Simulation summary

Calculations on Ni2MnS6 in C2/m with r2SCAN+rVV10 shifted to the HSE06 gap yield an index of refraction at 5° to the b-axis for a wavelength of 589 nm of 4.30, a refractive index at 54° from [001] at a wavelength of 589 nm of 4.08 and a refractive index at 589 nm for light polarized at 28° to a of 3.66.